Q: What does PBEsol give for TiWAl3Sn in Fdd2, no. 43?
A: The mean distance from Al to its 15 nearest neighbours is 3.259 Å.